Calculated properties

Formula, Case, Functional, Remark, Result
MoF5 adsorbed on Si-terminated Mo3Si(110) precovered with 3.0 N(CH3)2 per nm², 1.35 nm² cell, optB88-vdW//rev-vdW-DF2, "the same calculation in rev-vdW-DF2 missed its lab check on clean surfaces; the layer rearranges into a higher form than its reference, and a lower one may exist", adsorption energy (negative if bound) -2.70 eV
"H-covered (6.6 atoms/nm²), Al/Co-terminated CoAl(110) surface with one Cl adatom added", cell cross-section 0.91 nm^2, r2SCAN+rVV10//rev-vdW-DF2, the same calculation in rev-vdW-DF2 missed its lab check on clean surfaces; the slab's lower magnetic state isn't used, adsorption energy (negative if bound) -3.82 eV; change in adsorption energy from the clean surface (positive if weaker) 0.17 eV
"SiCl4 adsorbed on the Cl-precovered (6.9 nm⁻²), Ni/Si-terminated NiSi(111) surface", cell cross-section 1.16 nm^2, r2SCAN+rVV10//rev-vdW-DF2, the same calculation in rev-vdW-DF2 missed its lab check on clean surfaces, adsorption energy (negative if bound) -0.40 eV; change in adsorption energy from the clean surface (positive if weaker) 0.04 eV
CH3 adsorbed on Al/Ni-terminated NiAl(110) precovered with 1.2 iPr-dad per nm², "1.64 nm² cell, iPr-dad: 1,4-diisopropyl-1,4-diazabutadiene", RPBE//rev-vdW-DF2, the same calculation in rev-vdW-DF2 missed its lab check on clean surfaces, adsorption energy (negative if bound) -1.00 eV
AlI3* on F-precovered Al-terminated γ-TiAl(110) (17.5 F per nm²), cell cross-section 1.37 nm^2, r2SCAN+rVV10//rev-vdW-DF2, "the same calculation in rev-vdW-DF2 missed its lab check on clean surfaces; the surface itself rearranges; the layer rearranges into a higher form than its reference, and a lower one may exist; it may split as it lands; the layer has a lower arrangement that the search missed; the search may have missed a lower arrangement of the layer; may include a further rebuilding of the surface; the slab's lower magnetic state isn't used", adsorption energy (negative if bound) -1.21 eV
"HBr adsorbed on GaN(0001), with three Cl for every four top Ga atoms", "coverage 0.95 per nm², intact", r2SCAN+rVV10, not checked against measurements; the slab has an unscreened polarization field, adsorption energy (negative if bound) -0.20 eV
"CH3-precovered (6.5 nm⁻²), Si-terminated TaSi2(10-12) with adsorbed Si2Cl6", cell cross-section 1.53 nm^2, r2SCAN+rVV10//rev-vdW-DF2, the same calculation in rev-vdW-DF2 missed its lab check on clean surfaces; the surface itself rearranges, adsorption energy (negative if bound) -0.56 eV; change in adsorption energy from the clean surface (positive if weaker) -0.02 eV
C2H6 adsorbed on bare Pd(111), "coverage 0.95 per nm², intact", rev-vdW-DF2, the same calculation in r2SCAN+rVV10 missed its lab check, adsorption energy (negative if bound) -0.31 eV
RuCp2 adsorbed on bare amorphous Al2O3, "undissociated, 0.90 molecules/nm²", r2SCAN+rVV10, "not checked against measurements; one small patch, and a learned potential made the glass; a bond of the surface opens", adsorption energy (negative if bound) -1.18 eV
SiH3OCH(CH3)2* on Si/Ti-terminated Ti5Si3(0001), -, r2SCAN+rVV10//rev-vdW-DF2, "the same calculation in rev-vdW-DF2 missed its lab check; run without spin, with rev-vdW-DF2's change with spin added; the program warned about an electronic state", "adsorption energy (negative if bound) -3.16 eV; formation energy (against CH4(g), H2O(g), SiH4(g) and H2(g)) -1.50 eV"
Pt(111) with adsorbed PtF2, -, optB88-vdW//rev-vdW-DF2, the same calculation in rev-vdW-DF2 missed its lab check, "adsorption energy (negative if bound) -2.77 eV; formation energy (against Pt(s), HF(g) and H2(g)) 1.60 eV"
atomic N on H/Ge(110) with a single H bonded to each top Ge atom, areal density of adsorbates: 0.74 nm⁻², r2SCAN+rVV10, "not checked against measurements; at best metastable, as a reacted form is lower in r2SCAN+rVV10; a bond of the surface opens", adsorption energy (negative if bound) -2.87 eV; adsorption energy (against half a free N2 molecule) 1.92 eV